DFT results

HSE06 predicts that the (110) tetragonal FrInO2 surface (I-42d, #122) (20.2 Å thick) (remark: doubtful: the cell may not be fully relaxed) has a CBM depth below vacuum of 2.5 eV.

r2SCAN gives the (100) surface of epsilon-Ag3Sn (Pmmn) (7.2 Å film) a work function of 4.4 eV.

PBEsol predicts that Pd5Ni4 (Immm) has a cell volume per atom of 13 Å³ per atom.

OFR2 predicts that Al substituting for Ag in Zr5AgSn3 (P63/mcm) (1 in 4) has a density of states within about 0.4 eV of the Fermi energy of 0.720 states/eV per atom.